[r2SCAN with HSE06 band edges] ScTaO4 (Pnc2), O vacancy, site 4c at 0.19 0.21 0.29 (remark: further charges may be stable): emission width at 300 K (hole capture at charge +1) = 0.65 eV
[r2SCAN with HSE06 band edges] wurtzite GaN (P63mc), missing gallium atom (v(Ga)): transition level above valence band (0/-1) = 1.53 eV, transition level below conduction band (0/-1) = 1.67 eV, transition level above valence band (-2/-3) = 2.35 eV, transition level below conduction band (-2/-3) = 0.85 eV
[HSE06 hybrid DFT] In4 P6 S18(10-1) surface (P21/c), terminated by S (out of In2P2S6), with PS3 (out of InP2S6), InPS3 (out of InP2S6), In2P2S5 (out of In2P2S6) and InP2S6 beneath, from the bulk band edges: electron affinity = 4.5 eV
[r2SCAN+rVV10] Mg1 Se2 Zn1(010) surface (Cm), Mg1 Se2 Zn1-terminated, with Mg1 Se2 Zn1 beneath: tensile surface stress averaged over directions = 0.3 N/m